compound, symmetry, method, result
KTl2GaCl6, "P-3m1, No. 164", r2SCAN+rVV10, distance to the convex hull 65 meV per atom; cohesive energy of the solid 3.15 eV atom⁻¹; density ρ 3.86 g cm⁻³; formation energy E_f calculated with spin–orbit coupling (SOC) -1.457 eV atom⁻¹
HfP2S6, P42/m, r2SCAN meta-GGA, cohesive energy including spin-orbit coupling 4.15 eV atom⁻¹
Mg2Zn3Sn, P63/mmc, r2SCAN meta-GGA, zinc 3d occupation number per atom 10; centre of gravity of the occupied Zn 3d states with respect to the Fermi energy -7.93 eV; tin 5s occupation number per atom 1.8; centre of gravity of the occupied Sn 5s states with respect to the Fermi energy -7.70 eV; tin 5p occupation number per atom 4.1; centre of gravity of the occupied Sn 5p states with respect to the Fermi energy -3.02 eV
Tl2BaPuCl8, "P2/m, No. 10", r2SCAN+rVV10 shifted to the HSE06 gap, static refractive index n(0) 2.13; ε∞ 4.53; refractive index at a wavelength of 589 nm 2.01; double refraction at long wavelengths 0.104; birefringence at 589 nm 0.130; direct optical absorption onset E_onset at 1 μm⁻¹ 1.07 eV
LaYRhCu, Amm2, r2SCAN meta-GGA, cell volume per atom 22.8 A^3/atom
Co2Fe3W(PO4)6, "R3, No. 146", HSE06 hybrid DFT, computed direct gap Eg^dir 2.02 eV
Sb2AsTe, "R-3m, No. 166", r2SCAN+rVV10, incompressibility 66 GPa
CaLa4Ru2, "P21/m, No. 11", r2SCAN meta-GGA, DOS at EF 0.64 per eV per atom
HfTa2Ga2, "P4/mbm, No. 127", r2SCAN meta-GGA, DOS at EF 0.52 per eV per atom
SrSc2In9, "P4/mmm, No. 123", r2SCAN meta-GGA, magnitude of the Sc quadrupole coupling constant 4.13 MHz; highest nuclear quadrupole resonance frequency of scandium 0.885 MHz
FeTa2S4, "P-3m1, No. 164", r2SCAN+rVV10, iron 3d occupation number per atom 6.6; centre of gravity of the occupied Fe 3d states with respect to the Fermi energy -2.93 eV; tantalum 5d occupation number per atom 4.0; centre of gravity of the occupied Ta 5d states with respect to the Fermi energy -3.49 eV; sulfur 3p occupation number per atom 4.5; centre of gravity of the occupied S 3p states with respect to the Fermi energy -4.53 eV
Ca2Ni3AlGe4, P-4m2, r2SCAN meta-GGA, DOS at EF 0.41 per eV per atom
Ra2HgO2Br2, "C2/m, No. 12", r2SCAN+rVV10 shifted to the HSE06 gap, static refractive index n(0) 1.91; ε∞ 3.63; refractive index at a wavelength of 589 nm 1.94; double refraction at long wavelengths 0.075; birefringence at 589 nm 0.080; νd 34
HfPt9Sn2, "P4/mmm, No. 123", r2SCAN meta-GGA, hafnium 5d occupation number per atom 2.9; centre of gravity of the occupied Hf 5d states with respect to the Fermi energy -4.06 eV; platinum 5d occupation number per atom 9.0; centre of gravity of the occupied Pt 5d states with respect to the Fermi energy -3.60 eV; tin 5s occupation number per atom 1.4; centre of gravity of the occupied Sn 5s states with respect to the Fermi energy -8.34 eV
V3O5F, "P2/m, No. 10", r2SCAN+U shifted to the HSE06 gap, static refractive index n(0) 2.88; ε∞ 8.31; refractive index at a wavelength of 589 nm 2.64; double refraction at long wavelengths 0.617; birefringence at 589 nm 0.569; direct optical absorption onset E_onset at 1 μm⁻¹ 1.59 eV
Cr3FePd12, "P4/mmm, No. 123", r2SCAN meta-GGA, average partial charge on chromium by Bader partitioning 1.02 e; average partial charge on iron by Bader partitioning 0.87 e; average partial charge on palladium by Bader partitioning -0.33 e